First-principles data

| compound | space group | case | method | remark | work function [eV] |
|---|---|---|---|---|---|
| Ti4Mo3 | R-3m | (0001) surface, 12.8 Å film | r²SCAN | - | 3.9 |
| Fe3B | Pnma | (010) surface, 16.3 Å film | GAM | doubtful | 3.7 |